First-principles data

r2SCAN+rVV10 on rescaled rev-vdW-DF2 geometries run on Pt(111) covered with a layer of atomic O, 10.6 O atoms/nm² (remark: the same calculation in rev-vdW-DF2 missed its lab check on pure metals; the layer reconstructs the surface, and other reconstructions may be lower) finished: mean adsorption energy per O atom (O taken from gaseous H2O minus H2, negative if exothermic) = 1.51 eV